When D022 TiAl3 is calculated with PW91, the volume per atom is 16 Å3/atom. We ran GGA-PBE on Ge1 Hf2 O8 Zr1 (Pmm2, orthorhombic) and found that its volume per atom is 11 Å3/atom.